(100)-oriented Si0.5Ge0.5 (2×1 surface reconstruction, termination of 1 Cl/dimer atom), recoil ejection of GeCl from the surface, kick along the outward normal to the group GeCl as a whole, which has 2 Ge-Ge and 1 Ge-Si bonds to the surface and whose Ge lies 2.05 Å below the highest atom, 1.22 nm² cell at 0 K by r2SCAN meta-GGA (remark: Bader's method divides the host's own bonds unreliably) -> Bader charge of the kicked Ge (before the kick) 0.40 e, mean Bader charge of the Ge bonded to it (before the kick) -0.20 e, mean Bader charge of the Si bonded to it (before the kick) 0.89 e
Ge(110), with one H on each top Ge atom, recoil ejection of GeH from the surface, kick along the outward normal to the group GeH as a whole, which has 3 Ge-Ge bonds to the surface and whose Ge lies 1.26 Å below the highest atom, 1.36 nm² cell at 0 K by r2SCAN meta-GGA (remark: Bader's method divides the host's own bonds unreliably) -> Bader charge of the kicked Ge (before the kick) 0.28 e, mean Bader charge of the Ge bonded to it (before the kick) 0.19 e